## Cd2Ge2PSb3 (C2)
r2SCANh results
magnetic moment per atom: 0.00 μ_B/atom

## BaNi2Ge2 (barium nickel germanide) (I4/mmm)
r²SCAN results
magnetic moment per atom: 0.00 μ_B/atom

## Tc3Al2Si4 (technetium aluminum silicide) (C2)
r²SCAN results
magnetic moment per atom: 0.00 μ_B/atom

## CaLa2TiO6 (P21/c)
HSE06 results
magnetic moment per atom: 0.00 μ_B/atom

## S3SbSc (R3m)
optB86b-vdW results
magnetic moment per atom: 0.00 μ_B/atom

## Ta24W7Fe intermetallic (Fmmm)
r²SCAN results
remark: the magnetic order is undecided
magnetic moment per atom: 0.01 μ_B/atom

## Th2Ni7 intermetallic (R-3m)
r²SCAN results
remark: the magnetic order is undecided
magnetic moment per atom: 0.08 μ_B/atom

## spinel-type Al2HgSe4
r2SCANh results
magnetic moment per atom: 0.00 μ_B/atom